Simulation summary

formula	space group	theory	theoretical Eg [eV]
rhombohedral Y3UGe3	No. 161	r2SCAN	0.00
rhombohedral ZnGaON	No. 160	HSE06	2.52